DFT results

## SnTlKSe2 [C2/m]
r²SCAN+rVV10 results
mean atomic volume: 32.7 A^3/atom

## Ca3IrC3N3 [P63/m]
DFT-HSE06 results
calculated band gap: 1.43 eV

## Ti2PS [R3m]
DFT-r2SCAN results
lightness in the CIE L*a*b* color space: 75
CIELAB red-green coordinate a*: 3
CIELAB b*: 15
CIELAB chroma C*: 16

## NbZr2Ge6 [C222]
DFT-r2SCAN results
elastic shear modulus: 101 GPa
Young's modulus: 241 GPa
Poisson's ratio: 0.19
mass density: 7.54 g/cm³
bulk modulus of elasticity: 130 GPa
Ranganathan–Ostoja-Starzewski anisotropy index: 0.13

## Pt3Mg2Ba [P6/mmm]
DFT-r2SCAN results
mean Ba Bader volume: 25.1 Å^3
mean Mg Bader volume: 5.8 Å^3
mean Pt Bader volume: 28.1 Å^3

## NbLi2F6 [P-31m]
DFT-r2SCAN results
mean Bader charge on lithium atoms: 0.92 e
mean Bader charge on niobium atoms: 2.75 e
mean Bader charge on fluorine atoms: -0.77 e

## MgSr2BaO [P4/mmm]
r²SCAN+rVV10 results
per-atom electron population of the occupied Ba(5p) states: 5.9
occupied Ba 5p band center relative to the Fermi level: -14.10 eV
per-atom electron population of the occupied O(2p) states: 5.4
occupied O 2p band center relative to the Fermi level: -3.85 eV

## Mg5CaSb4 [P-3m1]
r²SCAN+rVV10 results
bulk modulus B0: 46 GPa

## MnGeOS [P4/nmm]
DFT-r2SCAN results
density of states at the Fermi level: 0.40 per eV per atom

## V3TaC2As2 [P3m1]
DFT-r2SCAN results
V–C nearest-neighbor distance: 2.09 Å
Ta–C nearest-neighbor distance: 2.18 Å
V–As nearest-neighbor distance: 2.53 Å

## Ni8Mg3Y [R3m]
DFT-r2SCAN results
mean Y Bader volume: 14.1 Å^3
mean Mg Bader volume: 5.7 Å^3
mean Ni Bader volume: 16.2 Å^3

## Y4MgSe5 [I4/m]
DFT-r2SCAN results
abs. cross section per particle volume (small sphere in water, 400–700 nm): 41 μm²/μm³
abs. cross section per particle volume (small sphere in water, 700–1350 nm): 9.8 μm²/μm³